Calculated properties

r2SCAN+SOC predicts that the (10-10) face of Sc6RhAs2 (No. 189) (6.3 Å thick film) has an electronic DOS in a window of about ±0.2 eV centered on the Fermi energy of 0.954 states/eV per atom. r²SCAN gives the (10-10) surface of Ti2TaRu6Al3 (P-3m1) (11.1 Å film) an electronic DOS in a window of about ±0.2 eV centered on the Fermi energy of 0.429 states/eV per atom.